Computed values

At the LDA level, wurtzite AlN with Y on 8.33% of the cation sites ((0001) film at +3% biaxial strain, one quasi-random Al44Y4N48 cell, single domain) (remark: not checked against measurements) shows a C11 of 309 GPa, a C12 of 111 GPa, a C13 of 115 GPa, a C33 of 240 GPa and a C44 of 118 GPa.
According to binary-encounter-Bethe (BEB) theory on Hartree-Fock orbitals with an ωB97M-V threshold, gaseous SiH2(NEtMe) (name: (ethylmethylamido)dihydridosilicon) (remark: not checked against measurements) has a rate coefficient for ionization by electron impact (Maxwell–Boltzmann distribution, k_BT_e = 2 eV) of 7.4e-16 m³/s, a rate coefficient for ionization by electron impact (Maxwell–Boltzmann distribution, k_BT_e = 3 eV) of 4.1e-15 m³/s, a rate coefficient for ionization by electron impact (Maxwell–Boltzmann distribution, k_BT_e = 5 eV) of 2.1e-14 m³/s and a rate coefficient for ionization by electron impact (Maxwell–Boltzmann distribution, k_BT_e = 10 eV) of 1e-13 m³/s.
According to r²SCAN-D4/SMD//B3LYP-D4, the reaction of the SiO2 model cluster Si(OH)2F-OSi(OH)3 with HF2⁻ and NH4⁺ in water that breaks the Si–O bond (1 M pre-complexed etchant, +3 explicit H2O, associative route) (remark: this method missed its lab check) has a Δ‡G at 25 °C (greatest increase from the reactants or any preceding local minimum) of 40.8 kJ/mol and a log10 of the Eyring rate constant per bond (s⁻¹) at 25 °C and 1 M preassociated etchant of 5.6.
According to r²SCAN+rVV10, a 2-atom Al cluster on Ru(0001), with a full layer of H in fcc hollows (most stable isomer lying flat on the surface) has a minimum Al–Al distance within the cluster of 2.54 angstrom, a d_min to surface H of 1.97 angstrom, a total Hirshfeld spin moment of the cluster of 0.0 μB and a cluster/support interaction energy with the isolated cluster kept at its adsorbed geometry (positive for attraction) of 5.11 eV.
According to ωB97M-V//ωB97X-D3(BJ), the gas-phase dissociation PMe2(OSiMe3)⁺ → PMe(OSiMe3) + CH3⁺ (remark: not checked against measurements) has a dissociation energy at 0 K of 5.40 eV.
At the scalar-relativistic ωB97M-V level, an isolated pair of neutral V and W atoms (lowest electronic state found, relative to the separate atoms) (remark: not checked against measurements) shows a pair potential V(r) at r = 0.7 Å of 650.6 eV, a pair potential V(r) at r = 0.8 Å of 366.1 eV and a pair potential V(r) at r = 0.9 Å of 209.5 eV.
At the r2SCAN level, dissolved Co in molybdenum phosphide (MoP) in P-6m2 (element-rich limits at μ_i = μ_i(pure element) or where a vacancy formation energy reaches zero, other compounds neglected) (remark: not checked against measurements) shows an activation energy for interstitial diffusion at equilibrium under Mo-rich conditions, referenced to the most stable site of 2.91 eV and an activation energy for interstitial diffusion at equilibrium under P-rich conditions, referenced to the most stable site of 4.32 eV.
At the r²SCAN+rVV10 on rev-vdW-DF2 geometries level, an ordered monolayer of the carboxylic acid C3H6O2 (R-COOH → RCOO* + H*, R = ethyl, H* on a surface anion) on bare m-HfO2(001) surface (Γ = 2.53 molecules nm⁻², 2/cell) (remark: this kind of calculation missed its lab check; such changes were mostly too negative; includes a rearrangement of the surface) shows a ΔΦ (vacuum level shift, no band bending) of -1.78 eV.